With PBEsol (partly with r²SCAN force constants) + T-matrix and Boltzmann transport, we obtain for Si-site Mg (Mg_Si) in 4H-silicon carbide (4H structure, k site of the Si sublattice, defect charge -2, 1e20 defects per cm³, BTE-RTA at 300 K, phonon-carrier scattering excluded) (remark: the same calculation in r2SCAN missed its lab check on dopants that give free carriers; the defect's scattering is probably a little low) a frequency below which phonons contribute 50% of κ_L of 3.9 THz and a Λ_ph at 50% cumulative κ_ph of 1000 nm.

With r²SCAN + T-matrix and Boltzmann transport, we obtain for a substitutional Y dopant (Y_Si) in silicon-I (RTA at 300 K, 1×10²⁰ cm⁻³ defects in the +1 charge state, Y displaced from the lattice site on relaxation, without phonon–carrier scattering) (remark: this method missed its lab check on dopants that give free carriers; rough, as its electronic state depends on the k-points; sensitive to a small gap between the defect's levels) a frequency below which phonons contribute 50% of κ_L of 1.1 THz and a Λ_ph at 50% cumulative κ_ph of 1900 nm.